PBEsol+D3(BJ) gives Zn$_{2}$AlNO$_{2}$ (space group Cmc2$_{1}$, #36) a formation energy of -1.5 eV/atom.
r2SCAN+rVV10 gives GeSb$_{3}$ (space group R-3m, #166) a formation energy of 0.1 eV/atom.
DFT-HSE06 gives PbSiO$_{4}$ (space group Cmmm, #65) (remark: doubtful: it includes the strain energy of another functional's geometry) a formation energy of -1.6 eV/atom.
DFT-r2SCAN gives K$_{6}$B$_{2}$Sb$_{3}$As (space group P1, #1) a formation energy of -0.4 eV/atom.
DFT-PBEsol gives BaSr2CaTe4 (space group P2/m) a formation energy of -1.7 eV/atom.
PBEsol+D3(BJ) gives Sn7Pb (space group P-43m) (remark: doubtful: it includes the strain energy of another functional's geometry) a formation energy of 0.1 eV/atom.
DFT-PBEsol predicts that Mg2Ge2As3P (space group C2) has a formation energy of -0.2 eV/atom.
DFT-r2SCAN gives NaSnCl3 (space group Cmc21) (remark: doubtful: it includes the strain energy of another functional's geometry) a formation energy of -1.5 eV/atom.